Cs2Mn3Te4 (space group Ibam) | r2SCAN+rVV10 | rms displacement at 298 K (Te, a): 0.129 Å | rms displacement at 298 K (Te, b): 0.128 Å | rms displacement at 298 K (Te, c): 0.131 Å